Formula  Space group  System  Theory  Result
rhombohedral La2Au  R-3m, No. 166  in the unit cell of La2Rh  DFT-r2SCAN  average DOS within approximately ±0.2 eV of the Fermi level 1.099 states/eV per atom; average v_F 3.438 10⁵ m/s; ħω_p (directional average) 3.561 eV; intraband plasma energy for polarisation parallel to the basal plane 3.517 eV; Drude plasma frequency for light polarized along c 3.649 eV; direction-averaged ρλ 16.09 10⁻¹⁶ Ω m²
RbRaF6  Pm-3  -2% uniaxial strain along [001]  DFT-r2SCAN  average DOS within approximately ±0.2 eV of the Fermi level 1.320 states/eV per atom; E(ε) − E(0) 0.439 meV atom⁻¹; uniaxial stress (+ tensile, − compressive) -0.434 GPa
monoclinic TiNbSe4  P2/m, No. 10  -  HSE06+D3(BJ)  average DOS within approximately ±0.2 eV of the Fermi level 0.350 states/eV per atom
Co2Si  Fm-3m  -  DFT-HSE06  average DOS within approximately ±0.2 eV of the Fermi level 0.504 states/eV per atom; spin polarisation near the Fermi level -68.17 %; largest single-site spin moment (m_max) 0.764 μ_B
Cr4Ru  I4/m  -  rVV10  average DOS within approximately ±0.2 eV of the Fermi level 1.187 states/eV per atom
tetragonal ZnCdO2  P4/mmm, No. 123  -  vdW-DF2  average DOS within approximately ±0.2 eV of the Fermi level 0.160 states/eV per atom; average v_F 2.259 10⁵ m/s
monoclinic Ca2O2Cl3  C2/m, No. 12  -3% axial strain in the [100] direction  DFT-HSE06  average DOS within approximately ±0.2 eV of the Fermi level 0.309 states/eV per atom
tetragonal NiCo2GeSi2  P4mm, No. 99  -  DFT-r2SCAN  average DOS within approximately ±0.2 eV of the Fermi level 0.398 states/eV per atom; spin polarisation near the Fermi level -5.40 %; largest single-site spin moment (m_max) 0.929 μ_B
rhombohedral Ga2Se2Te  R3m, No. 160  -  r2SCAN+rVV10  average DOS within approximately ±0.2 eV of the Fermi level 0.252 states/eV per atom
orthorhombic NbMo2  Cmmm, No. 65  in the unit cell of WMo2  AM05  average DOS within approximately ±0.2 eV of the Fermi level 0.512 states/eV per atom
rhombohedral LiHgN  R3m, No. 160  -  DFT (LDA)  average DOS within approximately ±0.2 eV of the Fermi level 0.219 states/eV per atom
hexagonal LaNiCuSi  P63mc, No. 186  in the unit cell of SrNiCuSi  WC  average DOS within approximately ±0.2 eV of the Fermi level 0.717 states/eV per atom
trigonal Mo3AlNi2  P3m1, No. 156  -  r2SCAN+rVV10  average DOS within approximately ±0.2 eV of the Fermi level 0.879 states/eV per atom
tetragonal BaAu2InSn  I-4m2, No. 119  -  r2SCAN+SOC  average DOS within approximately ±0.2 eV of the Fermi level 0.435 states/eV per atom
Heusler VNi2Ga  -  -  DFT-r2SCAN  average DOS within approximately ±0.2 eV of the Fermi level 0.769 states/eV per atom; average v_F 2.694 10⁵ m/s
cubic ZrCoNiZn  F-43m, No. 216  +1% axial strain in the [111] direction  DFT-HSE06  average DOS within approximately ±0.2 eV of the Fermi level 0.660 states/eV per atom; average v_F 3.939 10⁵ m/s; E(ε) − E(0) 0.873 meV atom⁻¹; uniaxial stress (+ tensile, − compressive) 1.995 GPa